Relaxed structures from a DFT study of these cases:
- Zn in place of one Al atom in the top plane of the Al-terminated NiAl(100) surface
- Zn in place of one Al atom 2.9 Å below the Al-terminated NiAl(100) surface
- Zn in place of one Al atom 5.7 Å below the Al-terminated NiAl(100) surface

They can include metastable forms, forms that only their symmetry keeps from distorting, and reference structures, such as a clean host or a free molecule. Many lattices were held, and may come from another functional. Learned potentials proposed many of the starting structures, and made any amorphous part.

A slab (39 Al, 32 Ni and 1 Zn atoms), relaxed in rev-vdW-DF2 with the first 24 atoms held:
72
Lattice="8.1419 0 0 0 8.1419 0 0 0 25" pbc="T T F"
Al 2.035 0 5.5
Al 6.106 0 5.5
Al 0 2.035 5.5
Al 4.071 2.035 5.5
Al 2.035 4.071 5.5
Al 6.106 4.071 5.5
Al 0 6.106 5.5
Al 4.071 6.106 5.5
Ni 0 0 6.939
Ni 4.071 0 6.939
Ni 2.035 2.035 6.939
Ni 6.106 2.035 6.939
Ni 0 4.071 6.939
Ni 4.071 4.071 6.939
Ni 2.035 6.106 6.939
Ni 6.106 6.106 6.939
Al 2.035 0 8.379
Al 6.106 0 8.379
Al 0 2.035 8.379
Al 4.071 2.035 8.379
Al 2.035 4.071 8.379
Al 6.106 4.071 8.379
Al 0 6.106 8.379
Al 4.071 6.106 8.379
Ni 0 -0.001 9.834
Ni 2.034 2.035 9.835
Ni 6.107 2.035 9.835
Ni 0 4.071 9.834
Ni 4.071 4.072 9.835
Ni 2.035 6.106 9.834
Ni 6.107 6.106 9.834
Ni 4.071 8.141 9.835
Al 0 2.035 11.26
Al 4.071 2.035 11.256
Al 2.034 4.073 11.26
Al 6.109 4.073 11.26
Al 0 6.106 11.262
Al 4.071 6.106 11.26
Al 2.033 8.14 11.26
Al 6.109 8.14 11.26
Ni 4.071 0 12.678
Ni 2.036 2.035 12.678
Ni 6.105 2.035 12.678
Ni 0 4.072 12.689
Ni 4.071 4.07 12.678
Ni 2.034 6.106 12.689
Ni 6.108 6.106 12.689
Ni 0 8.14 12.689
Al 2.039 0.002 14.135
Al 6.103 0.002 14.135
Al 4.07 2.035 14.132
Al 8.141 2.035 14.137
Al 2.038 4.067 14.135
Al 6.104 4.068 14.135
Al 4.072 6.106 14.138
Al 0 6.105 14.15
Ni 0 0.025 15.625
Ni 4.071 0.003 15.639
Ni 2.037 2.034 15.639
Ni 6.1 2.034 15.637
Ni 0 4.043 15.627
Ni 4.071 4.065 15.637
Ni 2.064 6.105 15.626
Ni 6.082 6.105 15.628
Al 4.069 2.035 16.989
Al 8.14 2.033 17.004
Al 2.026 4.079 16.982
Al 6.116 4.08 16.982
Zn 0.003 6.106 16.997
Al 4.071 6.105 17.003
Al 2.025 8.13 16.982
Al 6.116 8.131 16.982

A slab (39 Al, 32 Ni and 1 Zn atoms), relaxed in rev-vdW-DF2 with the first 24 atoms held:
72
Lattice="8.1419 0 0 0 8.1419 0 0 0 25" pbc="T T F"
Al 2.035 0 5.5
Al 6.106 0 5.5
Al 0 2.035 5.5
Al 4.071 2.035 5.5
Al 2.035 4.071 5.5
Al 6.106 4.071 5.5
Al 0 6.106 5.5
Al 4.071 6.106 5.5
Ni 0 0 6.939
Ni 4.071 0 6.939
Ni 2.035 2.035 6.939
Ni 6.106 2.035 6.939
Ni 0 4.071 6.939
Ni 4.071 4.071 6.939
Ni 2.035 6.106 6.939
Ni 6.106 6.106 6.939
Al 2.035 0 8.379
Al 6.106 0 8.379
Al 0 2.035 8.379
Al 4.071 2.035 8.379
Al 2.035 4.071 8.379
Al 6.106 4.071 8.379
Al 0 6.106 8.379
Al 4.071 6.106 8.379
Ni 0 0.002 9.835
Ni 2.034 2.035 9.835
Ni 6.109 2.035 9.835
Ni 0 4.069 9.835
Ni 4.071 4.073 9.835
Ni 2.037 6.106 9.835
Ni 6.104 6.106 9.835
Ni 4.071 8.14 9.835
Al 0.001 2.035 11.272
Al 4.072 2.035 11.251
Al 2.037 4.073 11.256
Al 6.105 4.073 11.256
Al 0 6.106 11.252
Al 4.071 6.106 11.261
Al 2.037 8.14 11.256
Al 6.105 8.14 11.256
Ni 4.071 0.002 12.683
Ni 2.059 2.035 12.657
Ni 6.085 2.035 12.657
Ni 0 4.093 12.658
Ni 4.071 4.069 12.683
Ni 2.033 6.106 12.684
Ni 6.108 6.106 12.684
Ni 0 8.119 12.658
Al 2.018 0.02 14.129
Al 6.125 0.019 14.129
Zn 0.002 2.035 14.136
Al 4.072 2.035 14.129
Al 2.017 4.051 14.129
Al 6.125 4.051 14.129
Al -0.001 6.106 14.128
Al 4.07 6.106 14.122
Ni 4.071 4.075 15.599
Ni 2.038 6.106 15.598
Ni 6.101 6.106 15.598
Ni 4.072 8.138 15.601
Ni 2.074 2.036 15.664
Ni 6.074 2.035 15.664
Ni 0 4.105 15.663
Ni 0.001 8.106 15.661
Al 0.002 2.035 16.922
Al 4.073 2.036 16.998
Al 2.05 4.087 16.983
Al 6.091 4.087 16.982
Al 4.07 6.106 16.984
Al 8.141 6.106 16.998
Al 2.051 8.126 16.982
Al 6.093 8.125 16.982

A slab (39 Al, 32 Ni and 1 Zn atoms), relaxed in rev-vdW-DF2 with the first 24 atoms held:
72
Lattice="8.1419 0 0 0 8.1419 0 0 0 25" pbc="T T F"
Al 2.035 0 5.5
Al 6.106 0 5.5
Al 0 2.035 5.5
Al 4.071 2.035 5.5
Al 2.035 4.071 5.5
Al 6.106 4.071 5.5
Al 0 6.106 5.5
Al 4.071 6.106 5.5
Ni 0 0 6.939
Ni 4.071 0 6.939
Ni 2.035 2.035 6.939
Ni 6.106 2.035 6.939
Ni 0 4.071 6.939
Ni 4.071 4.071 6.939
Ni 2.035 6.106 6.939
Ni 6.106 6.106 6.939
Al 2.035 0 8.379
Al 6.106 0 8.379
Al 0 2.035 8.379
Al 4.071 2.035 8.379
Al 2.035 4.071 8.379
Al 6.106 4.071 8.379
Al 0 6.106 8.379
Al 4.071 6.106 8.379
Ni 0.019 0 9.819
Ni 4.052 0 9.819
Ni 2.035 2.037 9.839
Ni 6.106 2.054 9.819
Ni 0.002 4.071 9.839
Ni 4.07 4.071 9.839
Ni 2.035 6.105 9.839
Ni 6.106 6.088 9.819
Al 2.035 0 11.257
Zn 6.106 0 11.257
Al 4.082 2.024 11.257
Al 8.13 2.024 11.257
Al 2.036 4.07 11.257
Al 6.107 4.071 11.256
Al 4.082 6.118 11.257
Al 8.13 6.118 11.257
Ni 0.021 0 12.696
Ni 4.048 0 12.696
Ni 2.035 2.038 12.674
Ni 6.106 2.058 12.696
Ni 0.002 4.071 12.674
Ni 4.069 4.071 12.674
Ni 2.035 6.104 12.674
Ni 6.106 6.085 12.696
Al 2.034 0 14.13
Al 6.105 0.001 14.114
Al 0.003 2.04 14.13
Al 4.067 2.04 14.129
Al 2.036 4.071 14.129
Al 6.107 4.072 14.13
Al 0.003 6.103 14.13
Al 4.067 6.103 14.129
Ni 4.07 0 15.613
Ni 8.138 0.001 15.613
Ni 2.035 2.036 15.627
Ni 6.106 2.035 15.614
Ni 0.002 4.072 15.63
Ni 4.071 4.071 15.628
Ni 2.035 6.106 15.629
Ni 6.106 6.109 15.612
Al 2.034 0.001 16.981
Al 6.105 0.001 16.98
Al 4.074 2.031 16.984
Al 8.138 2.031 16.984
Al 2.036 4.071 16.987
Al 6.107 4.072 16.981
Al 4.075 6.111 16.984
Al 8.136 6.112 16.983
